Computed values

| compound | functional | remark | activation energy for migration [eV] |
|---|---|---|---|
| diffusion of the pair of substitutional P and a vacancy on Cu sites in bulk θ-CuAl2 | RPBE | not checked against measurements; a path might leave an antisite behind | 0.95 |